Calculated properties

1. tetragonal Cu₃GeS₄ [I-42m]: r2SCAN reflectance at a wavelength of 450 nm 19 %, reflectance at a wavelength of 550 nm 24 %, reflectance at a wavelength of 633 nm 19 %, reflectance at a wavelength of 650 nm 18 %